According to r2SCAN+rVV10, the band of the rock of CH3 bonded to Si (mixed with the antisymmetric Si-C stretch of CH3 bonded to Si; the 2nd highest in wavenumber of 3 such; 2 modes per cell) at the reacting site after the step O-H* + SiMe3Cl → O-SiMe3* + HCl on amorphous SiO2 surface model (OH coverage = 4.1 nm⁻²) (1.5 nm² cell) (remark: not checked against measurements; one small patch, and a learned potential made the glass; the product may have lower forms) has an IR intensity per cell from the dynamic dipole normal to the surface of 13 km/mol.
According to PBEsol, the band of the Si-H stretch of SiH bonded to Ge and two Si (one mode per cell) at the reacting site after the step SiH2Cl2(g) → SiHCl2* + H* (at the two atoms of one dimer (bare Si and bare Ge)) on clean Si(001)-2×1 (2.4 nm² cell) (remark: not checked against measurements; the product may have lower forms) has an IR intensity per cell from the dynamic dipole normal to the surface of 6.8 km/mol.